Simulation summary

Calculations on the reaction BOC(CF3)(CHC(CF3)(O))* → hfac* + B* on Ir(100) (hfac: hexafluoroacetylacetonate) with rev-vdW-DF2 (remark: not checked against measurements) yield a reaction energy (each species adsorbed separately) of -0.03 eV.
With RPBE//rev-vdW-DF2, we obtain for the surface reaction CH3C(CH)O_ads → CH3C(C)O_ads + H_ads on single-crystal Pt(111) (remark: not checked against measurements) a reaction energy (each species adsorbed separately) of -0.24 eV.
Calculations on the reaction Al(CH3)ClI* → AlClI* + CH3* on Al/Cu-terminated θ-CuAl2(101) with RPBE//rev-vdW-DF2 (remark: this method puts whole depositions too far uphill) yield a reaction energy (each species adsorbed separately) of 0.16 eV.
Calculations on the reaction Ru(chd)(CO)3* + O* → Ru(cyclo[CH2CHCHCHCHCH])(CO)3* + OH* on Ru(10-11) (chd: 1,3-cyclohexadiene) with RPBE//rev-vdW-DF2 (remark: this method puts whole depositions too far uphill; an adsorbate's ring lies on the surface, and has nearly left its metal) yield a reaction energy (each species adsorbed separately) of -0.14 eV.
With RPBE//rev-vdW-DF2, we obtain for the reaction (EtCp)* → cyclo[C(CHCH3)CHCHCHCH]* + H* on Co/Si-terminated CoSi2(110) (remark: not checked against measurements) a reaction energy (each species adsorbed separately) of 0.20 eV.
Calculations on the elementary step *Al(CH3CH(CH2)CH3)3Cl → *Al(CH3CH(CH2)CH3)3 + *Cl over the Al-terminated Ni2Al3 (10-11) facet with RPBE//rev-vdW-DF2 (remark: this method puts whole depositions too far uphill) yield a reaction energy (each species adsorbed separately) of 0.07 eV.
With RPBE//rev-vdW-DF2, we obtain for the surface reaction NiCl2(ads) → NiCl(ads) + Cl(ads) on Al/Ni-terminated NiAl(110) with 22.4 Ni adatoms per nm² (in-plane cell area 0.94 nm²) (remark: this method puts whole depositions too far uphill; the surface itself rearranges; the layer rearranges into a higher form than its reference, and a lower one may exist; an adsorbed state may be short-lived; the layer rearranges into a lower form than its reference) a reaction energy (each species adsorbed separately) of -0.64 eV.
With RPBE//r2SCAN+rVV10, we obtain for the reaction AsH2C(CH3)3(g) → AsHC(CH3)3* + H* (dissociative adsorption) at the two atoms of one dimer (bare As and bare As) on bare InAs(001)-β2(2×4) (dimer of the uppermost layer, lateral cell area of 2.96 nm²) (remark: not checked against measurements) a reaction energy (from the separated reactants to the product) of 0.52 eV and a reaction energy (from the separated reactants to the product, at the best site found) of 0.07 eV.
Calculations on the reaction Al(CH3)3* → Al(CH3)2* + CH3* on Al-terminated RuAl(100) precovered with 2.5 (EtCp) per nm² (in-plane cell area 1.61 nm²) with rev-vdW-DF2 (remark: this method puts whole depositions too far uphill; the layer rearranges into a higher form than its reference, and a lower one may exist; an adsorbed state may be short-lived; the search may have missed a lower arrangement of the layer) yield a reaction energy (each species adsorbed separately) of 0.50 eV.
With RPBE//r2SCAN+rVV10, we obtain for the etch step F2(g) → F (on 1 As) + F (on 1 Ga) (F2 breaking its F-F bond) on bare GaAs(110) (1.35 nm² cell) (remark: not checked against measurements) a reaction energy (from the separated reactants to the product) of -5.53 eV.
With rev-vdW-DF2, we obtain for the reaction ZrHCl3* + H* → ZrCl3* + H2* on Al-terminated D023-ZrAl3(110) (remark: this method puts whole depositions too far uphill) a reaction energy (each species adsorbed separately) of 1.03 eV.
With HSE06-D3(BJ)//r2SCAN+rVV10 with a ωB97M-V cluster correction, we obtain for the etch step (*Si)2SiF2 + Cl(g) → (*Si)SiClF2 + *Si• (Cl• breaking the Si-Si back bond; once the site has reacted with 1 F2) on Si(100)-(2×1), with one F on each dimer atom (1.18 nm² cell) (remark: not checked against measurements; the path was followed in a higher electronic state; without the halogen atom's spin-orbit coupling) a reaction energy (from the separated reactants to the product) of -2.05 eV.
With HSE06-D3(BJ)//r2SCAN+rVV10, we obtain for the etch step (*NH)2(*O)Si(OH) + HF(g) + NH3(g) → (*NH)2SiF(OH) + *OH + NH3(g) (HF breaking the Si-O back bond, with NH3 as the proton's relay) on amorphous Si2N2O with surface concentrations [NH2] = 1.7 nm⁻², [OH] = 3.4 nm⁻² and [NH] = 3.4 nm⁻² (Si site with initial bond lengths Si-O 1.62, 1.66 Å and Si-N 1.70, 1.73 Å, breaking the 1.66 Å bond, 1.18 nm² cell) (remark: not checked against measurements; its edge-sharing tetrahedra may be unusually reactive; one patch of a glass that a learned potential made; one site of one small amorphous model; the surface is metastable, as it has a lower form) a reaction energy (from the separated reactants to the separated products) of -0.77 eV, a reaction energy (from the separated reactants to the adsorbed products, before desorption) of -1.30 eV and a desorption energy of the gaseous product of 0.53 eV.
With rev-vdW-DF2 on r2SCAN+rVV10 geometries, we obtain for the reaction Si-O + CH3OH → Si-OCH3 + H-O of one molecule with one Si-O bond in a-La2Si2O7 (at one typical 1.64 Å bond of the attacked SiO4 unit, leaving O shared by 1 Si and 2 La, its other bonds at 86° and 165° to this one) (remark: the same calculation in r2SCAN+rVV10 missed its lab check on reaction energies; a learned potential made the glass; other bonds change too; the search is unsure in glasses with a metal; the molecule splits at another bond first) a reaction energy (from the free gas and the empty glass, negative if favourable) of 1.12 eV.
Calculations on the reaction O-Y(MeCp)2* + H2O → O-Y(MeCp)(OH)* + MeCpH (co-reactant's ligand exchange; following O-H* + Y(MeCp)3 → O-Y(MeCp)2* + MeCpH; the grafted Y is bonded to one O and one OH of the surface) on (101) surface of α-cristobalite SiO2 with 4.9 Q³ silanols per nm² (in-plane supercell area of 1.63 nm²) with rev-vdW-DF2//r2SCAN+rVV10 (remark: not checked against measurements) yield a reaction energy (from the separated reactants to the separated products) of 0.70 eV, a reaction energy (from the separated reactants to the separated products, at the best site found) of -0.13 eV, a reaction energy (from the separated reactants to the adsorbed products, before desorption) of -0.47 eV and a desorption energy of the gaseous product of 1.16 eV.
Calculations on the reaction Si-O + HCl → Si-Cl + H-O of one molecule with one Si-O bond in a-HfSiO4 (at one typical 1.65 Å bond of the attacked SiO4 unit, leaving O shared by 1 Si and 2 Hf, its other bonds at 95° and 127° to this one) with r2SCAN on r2SCAN+rVV10 geometries (remark: the same calculation in r2SCAN+rVV10 missed its lab check on reaction energies; a learned potential made the glass; other bonds change too; the search is unsure in glasses with a metal; the molecule splits at another bond first) yield a reaction energy (from the free gas and the empty glass, negative if favourable) of 1.40 eV.